Computed values

[PBE0-D3(BJ)/SMD//B3LYP-D4 with no outer waters] [In(H2O)6]³⁺ + C2H2N3⁻ ⇌ [In(C2H3N3)(OH)(H2O)4]²⁺ + H2O in water, ligand, in any protonation state: 1,2,3-triazole (remark: the same calculation in ωB97M-V/SMD missed its lab check; the method's mean absolute error on like measurements is 8.8 log units): binding constant expressed as log10 K at 25 °C = 16.7
[ωB97M-V/SMD//B3LYP-D4 with 12 explicit outer waters] reaction [Co(H2O)6]³⁺ + C2H8N2 ⇌ [Co(C2H8N2)(H2O)4]³⁺ + 2 H2O in aqueous solution, ligand, in any protonation state: ethylenediamine (remark: this method missed its lab check; the method's mean absolute error on like measurements is 1.8 log units; a structure keeps a stray imaginary mode): binding constant expressed as log10 K at 25 °C = 21.7, ΔrG° at 25 °C = -124.0 kJ mol⁻¹
[ωB97M-V/SMD//B3LYP-D4 with 12 explicit outer waters] ligand exchange reaction [Ru(NH2OH)(H2O)5]²⁺ + NH2OH → [Ru(NH2OH)2(H2O)4]²⁺ + H2O in water, ligand, in any protonation state: hydroxylamine (remark: this method missed its lab check; the method's mean absolute error on like measurements is 1.8 log units): binding constant expressed as log10 K at 25 °C = 7.2, ΔrG° at 25 °C = -41.3 kJ mol⁻¹
[ωB97M-V/SMD//B3LYP-D4 with no outer waters] [PbF(H2O)3]⁺(aq) + F⁻(aq) ⇌ [PbF2(H2O)](aq) + 2 H2O (remark: this method missed its lab check; the method's mean absolute error on like measurements is 8.1 log units): binding constant expressed as log10 K at 25 °C = 14.5, ΔrG° at 25 °C = -82.9 kJ mol⁻¹
[ωB97M-V/C-PCM//B3LYP-D4 with no outer waters] the aqueous equilibrium [Ni(H2O)6]²⁺ + H2PO4⁻ ⇌ [Ni(H2PO4)(H2O)5]⁺ + H2O, ligand, in any protonation state: phosphate (remark: the same calculation in ωB97M-V/SMD missed its lab check): binding constant expressed as log10 K at 25 °C = 10.4
[ωB97M-V/C-PCM//B3LYP-D4 with no outer waters] [Co(H2O)6]³⁺ + C2H2N3⁻ ⇌ [Co(C2H3N3)(OH)(H2O)4]²⁺ + H2O in water, ligand, in any protonation state: 1,2,4-triazole (remark: the same calculation in ωB97M-V/SMD missed its lab check): binding constant expressed as log10 K at 25 °C = 38.8
[r2SCAN-D4/SMD//B3LYP-D4 with 12 explicit outer waters] reaction of [Fe(H2O)6]²⁺ with C2H8N2 in water to give [Fe(C2H8N2)(H2O)4]²⁺ and 2 H2O, ligand, in any protonation state: ethylenediamine (remark: the same calculation in ωB97M-V/SMD missed its lab check; the method's mean absolute error on like measurements is 1.9 log units; a structure keeps a stray imaginary mode): binding constant expressed as log10 K at 25 °C = 8.2
[PBE0-D3(BJ)/SMD//B3LYP-D4 with no outer waters] displacement of H2O from [ZrF5(H2O)]⁻ by F⁻ to form [ZrF6]²⁻ in water (remark: the same calculation in ωB97M-V/SMD missed its lab check; the method's mean absolute error on like measurements is 8.8 log units): binding constant expressed as log10 K at 25 °C = 16.0
[ωB97M-V/SMD//B3LYP-D4 with no outer waters] aqueous complexation of [Bi(H2O)8]³⁺ with the dianion C2H6O7P2²⁻ yielding [Bi(C2H6O7P2)(H2O)6]⁺ plus 2 H2O, ligand, in any protonation state: 1-hydroxyethane-1,1-diphosphonate (remark: this method missed its lab check; the method's mean absolute error on like measurements is 8.1 log units): binding constant expressed as log10 K at 25 °C = 19.0, ΔrG° at 25 °C = -108.5 kJ mol⁻¹
[PBE0-D3(BJ)/SMD//B3LYP-D4 with no outer waters] ligand exchange [Cu(H2O)6]²⁺ + C4H4O6²⁻ ⇄ [Cu(C4H4O6)(H2O)3]⁰ + 3 H2O in aqueous medium, ligand, in any protonation state: L-tartrate (remark: the same calculation in ωB97M-V/SMD missed its lab check; the method's mean absolute error on like measurements is 8.8 log units): binding constant expressed as log10 K at 25 °C = 13.8
[ωB97M-V/SMD//B3LYP-D4 with 12 explicit outer waters] [Ag(H2O)4]⁺(aq) + C3H4N2(aq) ⇌ [Ag(C3H4N2)(H2O)2]⁺(aq) + 2 H2O, ligand, in any protonation state: imidazole (remark: this method missed its lab check; the method's mean absolute error on like measurements is 1.8 log units): binding constant expressed as log10 K at 25 °C = 1.7, ΔrG° at 25 °C = -9.5 kJ mol⁻¹
[ωB97M-V/C-PCM//B3LYP-D4 with no outer waters] the aqueous equilibrium [Ga(H2O)6]³⁺ + C6H5N3 ⇌ [Ga(C6H5N3)(H2O)5]³⁺ + H2O, ligand, in any protonation state: benzotriazole (remark: the same calculation in ωB97M-V/SMD missed its lab check): binding constant expressed as log10 K at 25 °C = 2.6
[PBE0-D3(BJ)/SMD//B3LYP-D4 with 12 explicit outer waters] aqueous equilibrium [Ce(H2O)9]⁴⁺ + HO2⁻ ⇌ [Ce(HO2)(H2O)7]³⁺ + 2 H2O, ligand, in any protonation state: peroxide (remark: the same calculation in ωB97M-V/SMD missed its lab check; the method's mean absolute error on like measurements is 2.2 log units): binding constant expressed as log10 K at 25 °C = 17.6
[PBE0-D3(BJ)/SMD//B3LYP-D4 with no outer waters] the aqueous equilibrium [Fe(NH3)2(H2O)4]³⁺ + NH3 ⇌ [Fe(NH3)3(H2O)3]³⁺ + H2O (remark: the same calculation in ωB97M-V/SMD missed its lab check; the method's mean absolute error on like measurements is 8.8 log units): binding constant expressed as log10 K at 25 °C = 6.9
[ωB97M-V/SMD//B3LYP-D4 with 12 explicit outer waters plus a DLPNO-CCSD(T) correction found without them] the aqueous equilibrium [Cu(H2O)4]⁺ + NO2⁻ ⇌ [Cu(NO2)(H2O)3] + H2O, ligand, in any protonation state: nitrite (remark: the same calculation in ωB97M-V/SMD missed its lab check; the method's mean absolute error on like measurements is 2.3 log units): binding constant expressed as log10 K at 25 °C = 4.8
[r2SCAN-D4/SMD//B3LYP-D4 with 12 explicit outer waters] the aqueous equilibrium [Ni(H2O)6]²⁺ + C3H10N2 ⇌ [Ni(C3H10N2)(H2O)4]²⁺ + 2 H2O, ligand, in any protonation state: 1,3-diaminopropane (remark: the same calculation in ωB97M-V/SMD missed its lab check; the method's mean absolute error on like measurements is 1.9 log units): binding constant expressed as log10 K at 25 °C = 11.4
[ωB97M-V/SMD//B3LYP-D4 with no outer waters] [Ni(H2O)6]²⁺ + S2O3²⁻ = [Ni(S2O3)(H2O)5] + H2O (aqueous), ligand, in any protonation state: thiosulfate (remark: this method missed its lab check; the method's mean absolute error on like measurements is 8.1 log units): binding constant expressed as log10 K at 25 °C = 11.3, ΔrG° at 25 °C = -64.5 kJ mol⁻¹
[ωB97M-V/SMD//B3LYP-D4 with 12 explicit outer waters plus a DLPNO-CCSD(T) correction found without them] ligand exchange reaction [Pb(NH3)3(H2O)2]²⁺ + NH3 → [Pb(NH3)4(H2O)]²⁺ + H2O in water (remark: the same calculation in ωB97M-V/SMD missed its lab check; the method's mean absolute error on like measurements is 2.3 log units): binding constant expressed as log10 K at 25 °C = 1.1
[ωB97M-V/SMD//B3LYP-D4 with no outer waters] reaction [Ni(H2O)6]²⁺ + C6H12NO4⁻ ⇌ [Ni(C6H12NO4)(H2O)2]⁺ + 4 H2O in aqueous solution, ligand, in any protonation state: bicinate (remark: this method missed its lab check; the method's mean absolute error on like measurements is 8.1 log units): binding constant expressed as log10 K at 25 °C = 18.8, ΔrG° at 25 °C = -107.5 kJ mol⁻¹
[DLPNO-CCSD(T)/CBS//B3LYP-D4 plus ωB97M-V/SMD solvation with no outer waters] addition of NH2OH to [Cd(NH2OH)(H2O)5]²⁺ to form [Cd(NH2OH)2(H2O)5]²⁺ in aqueous solution, ligand, in any protonation state: hydroxylamine (remark: the same calculation in ωB97M-V/SMD missed its lab check; the method's mean absolute error on like measurements is 9.5 log units): binding constant expressed as log10 K at 25 °C = -1.8
[PBE0-D3(BJ)/SMD//B3LYP-D4 with 12 explicit outer waters] aqueous complexation of [Cr(H2O)6]³⁺ with the dianion C4H4O6²⁻ yielding [Cr(C4H4O6)(H2O)4]⁺ plus 2 H2O, ligand, in any protonation state: L-tartrate (remark: the same calculation in ωB97M-V/SMD missed its lab check; the method's mean absolute error on like measurements is 2.2 log units): binding constant expressed as log10 K at 25 °C = 10.4
[r2SCAN-D4/SMD//B3LYP-D4 with 12 explicit outer waters] [Fe(H2O)6]^3+ + CH4N2S <=> [Fe(CH4N2S)(H2O)5]^3+ + H2O (aqueous), ligand, in any protonation state: thiourea (remark: the same calculation in ωB97M-V/SMD missed its lab check; the method's mean absolute error on like measurements is 1.9 log units; a structure keeps a stray imaginary mode): binding constant expressed as log10 K at 25 °C = 1.0
[LC-ωPBE-D3(BJ)/SMD//B3LYP-D4 with no outer waters] reaction [ZrF2(H2O)6]²⁺(aq) + F⁻(aq) ⇌ [ZrF3(H2O)5]⁺(aq) + H2O (remark: the same calculation in ωB97M-V/SMD missed its lab check; the method's mean absolute error on like measurements is 8.8 log units): binding constant expressed as log10 K at 25 °C = 20.7
[PBE0-D3(BJ)/SMD//B3LYP-D4 with no outer waters] reaction [Al(H2O)6]³⁺ + C2H3O3⁻ ⇌ [Al(C2H3O3)(H2O)4]²⁺ + 2 H2O in aqueous solution, ligand, in any protonation state: glycolate (remark: the same calculation in ωB97M-V/SMD missed its lab check; the method's mean absolute error on like measurements is 8.8 log units): binding constant expressed as log10 K at 25 °C = 11.6